Calculated properties

Q: What does PET-MAD-S 1.6 (machine-learned potential) give for the Ge_Pb defect (site 3 of 3) in monoclinic Pb₃Sn₂S₄Se [C2] (1 out of 15)?
A: The energy of substitution is 0.87 eV.

Q: What does PBEsol give for the C_O defect in rhombohedral Ca₄IrO₆ [R3̄c] (1 out of 24)?
A: The energy of substitution is 5.58 eV.

Task: estimate the r2SCAN result for the Mg_In defect in cubic Yb₃InC [Pm3̄m] (1 out of 8) (remark: doubtful).
Answer: energy of substitution 1.30 eV

Q: What does SevenNet-l3i5 (machine-learned potential) give for the Zr_W defect (site 2 of 2) in monoclinic W₂Mo₇Pt₃ [Pm] (1 out of 4)?
A: The energy of substitution is -1.05 eV.

Task: estimate the PBEsol result for the C_N defect in rhombohedral ThCdNAs [R3̄m] (1 out of 8).
Answer: energy of substitution 3.83 eV

Task: estimate the r2SCAN result for the Sb_Si defect in orthorhombic Cu₂ZnSiS₄ [Pmn2₁] (1 out of 4).
Answer: energy of substitution 2.66 eV

Q: What does PBEsol give for the S_O defect (site 3 of 3) in monoclinic Sr₂Ir₃O₈ [C2/m] (1 out of 16) (remark: doubtful)?
A: The energy of substitution is 2.01 eV.

Task: estimate the PBEsol result for the Sb_Ge defect (next to 4 Si) in tetragonal ordered Si₀.₅Ge₀.₅ [P4̄m2] (1 out of 32) (remark: doubtful).
Answer: energy of substitution 0.81 eV

Q: What does r2SCAN give for the Al_Si defect in cubic Cs₂SiH₆ [Fm3̄m] (1 out of 8)?
A: The energy of substitution is 1.97 eV.

Task: estimate the PET-OMAD-S (machine-learned potential) result for the Au_Cu defect (site 1 of 2) in rhombohedral SrCu₃ [R3̄m] (1 out of 24).
Answer: energy of substitution -0.73 eV

Q: What does r2SCAN give for Sc substituting for Ta (next to 12 Co) in Ta3RhCo8 [P2/m] (1 in 6)?
A: The energy of substitution is 0.71 eV.

Q: What does HSE06 give for Bi substituting for Al (site 1 of 2) in D022 VAl3 [I4/mmm] (1 in 27)?
A: The energy of substitution is 3.48 eV.